First-principles data

| Formula | Symmetry | Theory | Formation enthalpy [eV/atom] |
|---|---|---|---|
| Ba2Au3Ga | Pmm2 | HSE | -0.67 |